At the HISS level, a (101) film of LaSc5Zn4 (about 10 Å thick (on the ordered crystal's own axes), with Zr for the outermost Sc) shows a work function of 3.68 eV. At the PBEsol level, BaCaZn in C2/m shows a density of states within about 0.2 eV of the Fermi level of 1.225 states/eV per atom, a shear modulus (Hill average) of 6.62 GPa, a Young's modulus (Hill average) of 17.72 GPa, a Poisson's ratio (Hill average) of 0.339, a longitudinal speed of sound in a polycrystal of 2.718 km/s and a transverse speed of sound in a polycrystal of 1.341 km/s.